r2SCAN on r2SCAN+rVV10 geometries predicts that a surface Ni atom (bonded to 6 Al and 3 Ni, and to C of the adsorbate; 0.1 Å below the adsorbate-free surface's top heavy atom; one of 2 alike) beside reacted CF (split into C (on Al and Ni) and F (on Al)) on pristine NiAl(110) (coverage 1.08 per nm²) (remark: other products may be lower) has a Bader charge of Ni (ground state) of -1.07 e and a Bader charge of Ni (with the core hole, counting its charge) of -0.52 e. r2SCAN on r2SCAN+rVV10 geometries predicts that a surface Ni atom (bonded to 4 Si, and to Cl of the adsorbate; 0.2 Å above the adsorbate-free surface's top heavy atom) beside reacted SiH2Cl2 (split into ClH2Si (on Ni and Si) and Cl (on Si)) on pristine (010) facet of Pnma NiSi (smallest lattice constant b) (coverage 0.89 per nm²) (remark: the thin slab distorts; the surface is metastable, as it has a lower form; other products may be lower) has a Bader charge of Ni (ground state) of -0.37 e and a Bader charge of Ni (with the core hole, counting its charge) of 0.01 e.